Calculated properties

| crystal | symmetry | case | method | remark | result |
|---|---|---|---|---|---|
| initially clean Si(111)-(2×2) adatom–rest-atom surface after adsorption of 1.3 H atoms per nm² | - | reaction 1/2 H2(g) → H(surface), cell area 1.53 nm² | RPBE//r²SCAN+rVV10 | r2SCAN+rVV10 missed its lab check on metals | mean reaction energy between zero coverage and this coverage -0.74 eV |
| B20 PtAl | P2₁3 | - | optB88-vdW//rev-vdW-DF2 | not checked against measurements | Gibbs free energy of formation at 200 °C (harmonic approximation) -1.035 eV per atom; Gibbs free energy of formation at 300 °C (harmonic approximation) -1.032 eV per atom; Gibbs free energy of formation at 400 °C (harmonic approximation) -1.029 eV per atom |
| InCl₃⁻ production from (InCl₃)2(g) by electron attachment with loss of neutral InCl₃ | - | - | ωB97M-V//ωB97X-D3(BJ) | not checked against measurements | thermochemical threshold at 0 K -1.12 eV |
| polar Pca2₁ Hf₀.₅Zr₀.₅O₂ containing Zn on 6.25% of cation sites together with compensating O-site vacancies on 3.12% of O sites | - | zero pressure, single Hf₁₅Zr₁₅Zn₂O₆₂ SQS realization, uniform (no nucleation or domain walls) switching via Pbcm with through-plane O displacement past the cations | r²SCAN+rVV10 | - | average displacement of the anions with respect to the cations 0.753 Å; mean effective charge of an anion over its switching displacement -1.99 e |
| reactant complex of the gas-phase reaction Si(CH3)3(NHSi(CH3)3) + Si(O)(OSiH3)2 → Si(CH3)3(NHSi(OSiH3)2(OSi(CH3)3)) | - | singlet; second reactant: a molecular model of a silanone, which is an Si=O; surface modeled: silica | PW6B95-D3(BJ)//ωB97X-D3(BJ) | not checked against measurements | enthalpy relative to the separated reactants at 298 K -152.4 kJ mol⁻¹ |
| InMe3 adsorbed on bare Ti(0001) | - | coverage 0.84 per nm², intact | rev-vdW-DF2 | the same calculation in r2SCAN+rVV10 missed its lab check; the program warned about an electronic state; partly dissociated, with a bond stretched by over 18%; may include a change of the slab's magnetic state; at best metastable, as a reacted form is lower in r2SCAN+rVV10 | ΔE_ads (negative means binding) -2.60 eV |
| gas-phase dissociative ionization e⁻ + Cu(OiPr) → Cu + OiPr⁺ (rearranged) + 2 e⁻ | - | - | PBE0-D3(BJ)//ωB97X-D3(BJ) | not checked against measurements | thermochemical threshold at 0 K 8.06 eV |
| overlayer of SiH on the Si-terminated hexagonal MoSi₂(10-11) surface | - | A = 1.07 nm² | r²SCAN+rVV10//rev-vdW-DF2 | not checked against measurements | mean reaction energy per adsorbate for forming the adlayer from SiH₄(g) and H₂(g), at 0.9 nm⁻² -0.91 eV; mean reaction energy per adsorbate for forming the adlayer from SiH₄(g) and H₂(g), at 3.7 nm⁻² -0.85 eV; mean reaction energy per adsorbate for forming the adlayer from SiH₄(g) and H₂(g), at 5.6 nm⁻² -0.71 eV; mean reaction energy per adsorbate for forming the adlayer from SiH₄(g) and H₂(g), at 7.5 nm⁻² -0.57 eV; mean reaction energy per adsorbate for forming the adlayer from SiH₄(g) and H₂(g), at 9.4 nm⁻² -0.42 eV; mean reaction energy per adsorbate for forming the adlayer from SiH₄(g) and H₂(g), at 11.2 nm⁻² -0.34 eV |